Computed values

Formula	Symmetry	Method	Shear modulus (VRH average) [GPa]	Polycrystalline Young's modulus (Hill) [GPa]	Highest phonon frequency at q = 0 for the cell used in the calculation [cm⁻¹]	Enthalpy of mixing ΔH_mix from the I4/mmm end members Bi2O2Se and Bi2O2Te [meV atom⁻¹]	ν_H	v_L (polycrystal) [km/s]
Bi4O4TeSe	Cmmm	GGA-PBEsol	36.82	96.27	452.2	8.259	0.307	3.710